Computed values

Task: estimate the PBE result for Y4BiSb3 (space group No. 221).
Answer: bulk modulus 59 GPa

Q: What does PET-OMat-S (machine-learned potential) give for Si4Sn3Ge (space group P-43m)?
A: The bulk modulus is 56 GPa.

Q: What does PBEsol give for SnSi2Ge3 (space group No. 44)?
A: The bulk modulus is 71 GPa.

Task: estimate the PET-OMat-S+D3(BJ) (machine-learned potential) result for CsKRb2I2Br2 (space group No. 119).
Answer: bulk modulus 12 GPa

Task: estimate the r2SCAN result for MgGeAs2 (space group I-42d).
Answer: bulk modulus 60 GPa

Task: estimate the PET-MAD-S 1.6 (machine-learned potential) result for Zr3Ge3N8 (space group No. 166).
Answer: bulk modulus 211 GPa

Q: What does MACE-MPA-0 (machine-learned potential) give for Al4GaAs3Sb2 (space group R3m)?
A: The bulk modulus is 61 GPa.

Q: What does PET-MAD-S 1.6 (machine-learned potential) give for Sc2GaAlS6 (space group No. 8)?
A: The bulk modulus is 44 GPa.

Task: estimate the PET-OMat-S (machine-learned potential) result for CaHfNP (space group No. 160).
Answer: bulk modulus 112 GPa

Q: What does PET-OMat-S (machine-learned potential) give for MgHg2ZnTe4 (space group No. 82)?
A: The bulk modulus is 36 GPa.

Q: What does PET-OMAD-S (machine-learned potential) give for Mg2AgLa (space group Fm-3m)?
A: The bulk modulus is 43 GPa.

Task: estimate the MACE-MPA-0 (machine-learned potential) result for YInGe2O7 (space group No. 5).
Answer: bulk modulus 120 GPa

Q: What does MACE-MPA-0 (machine-learned potential) give for In3Sn (space group No. 139)?
A: The bulk modulus is 33 GPa.

Task: estimate the EAM (force field) result for Co4Cu3 (space group No. 156).
Answer: bulk modulus 149 GPa

Q: What does SevenNet-l3i5+D3(BJ) (machine-learned potential) give for Bi3SbO4Br4 (space group No. 107)?
A: The bulk modulus is 37 GPa.

Q: What does PET-OMat-S+D3(BJ) (machine-learned potential) give for In2Ga2SSe3 (space group No. 156)?
A: The bulk modulus is 30 GPa.

Q: What does PET-OMat-S (machine-learned potential) give for ordered NiGe0.5Si0.5 (space group No. 26)?
A: The bulk modulus is 148 GPa.

Q: What does MACE-MPA-0 (machine-learned potential) give for Ta3Nb3C4N2 (space group No. 6)?
A: The bulk modulus is 268 GPa.

Q: What does GFN1-xTB (tight binding) give for ordered Ge0.7Sn0.3 (space group No. 44)?
A: The bulk modulus is 66 GPa.

Q: What does PET-OMat-S (machine-learned potential) give for ScIn2Ga3N6 (space group No. 8)?
A: The bulk modulus is 141 GPa.

Task: estimate the EAM (force field) result for Co10AgPd3 (space group Pm).
Answer: bulk modulus 173 GPa

Q: What does SevenNet-0 (machine-learned potential) give for In2Al3GaN6 (space group P1)?
A: The bulk modulus is 171 GPa.

Q: What does MACE-MPA-0 (machine-learned potential) give for HfTi2Co3Ge2Si (space group No. 6)?
A: The bulk modulus is 178 GPa.

Q: What does EAM (force field) give for Fe5Ni2 (space group No. 12)?
A: The bulk modulus is 134 GPa.